[HSEsol] tetragonal Sn₂Ir₂Sm (space group I4/mmm): net moment = 1.2 μB per atom
[TM] orthorhombic Mg₅Ti₃ (space group Pmmm): net moment = 0.3 μB per atom
[r2SCAN] monoclinic CoPdNiCs₂S₄ (space group C2/m): net moment = 0.1 μB per atom
[PBEsol+SOC] tetragonal MnNaSb (space group P4/nmm), uniaxial [100] strain of -1.5%: net moment = 0.0 μB per atom